ordered SnS1.25Se0.75 (Cm, #8) by SevenNet-0 (machine-learned potential) -> E_form -0.37 eV per atom
CoNi2CuAl4 (Pmmm, #47) by PBE -> E_form -0.53 eV per atom
Cd2PCl (P3m1, #156) by PET-MAD-S 1.6 (machine-learned potential) -> E_form -0.52 eV per atom
InGa3As3P (Amm2, #38) by MACE-MPA-0 (machine-learned potential) -> E_form -0.30 eV per atom